Computed values

formula	symmetry	case	method	result
Pd6NiBi	P4/mmm	+2% strain applied along the [001] axis	MS-B86bl	net magnetization 0.28 μ_B/atom
Cs4Au2AsP	Amm2	uniaxial [100] strain of -2.4%, laterally clamped	PBEsol	calculated band-gap energy 0.67 eV
Mg2Cu2BiSb	P-4m2	-	BEEF-vdW	ΔH_f -0.16 eV/atom
Ge4SeTe3	Cm	-1.2% (001) biaxial strain	LDA	calculated lowest direct band-gap energy E_dir 0.609 eV